According to DFT (PBEsol), YAu3P (I4mm) has an elastic stiffness constant C33 of 142.6 GPa, an elastic stiffness constant C44 of 21.76 GPa, an intraband plasma frequency ωp (isotropic average) of 4.261 eV, a free-carrier plasma energy in the ab plane of 3.962 eV, an unscreened plasma frequency along c of 4.802 eV and a mean ρ0 × λ over crystal directions of 18.81 10⁻¹⁶ Ω m².
According to HSE06 hybrid DFT, Co2AlGe2 (P-3m1) has an elastic stiffness constant C33 of 405.0 GPa, an elastic stiffness constant C44 of 57.02 GPa, a Poisson's ratio from the Hill-averaged bulk and shear moduli of 0.297, a vL (polycrystal) of 5.849 km s⁻¹, a vt (polycrystal) of 3.141 km s⁻¹ and a Debye temperature from elastic wave velocities of 444.0 K.